Simulation summary

## Mg₂Zn₃Ga₂ (C2/m)
DFT (r2SCAN) results
V/N: 17.4 Å³/atom

## Fe3NiRh4 (Pmmm)
DFT (r2SCAN) results
electronic density of states at the Fermi level N(EF): 0.63 per eV per atom